PET-OMat-S (machine-learned potential) predicts that Ni4CaO8 in No. 166 has a V/N of 12.1 Å3/atom.
SevenNet-0 (machine-learned potential) gives TiZr2HfO8 in No. 8 (uniaxial strain ∥ [100]: -2.4%) a V/N of 13.9 Å3/atom.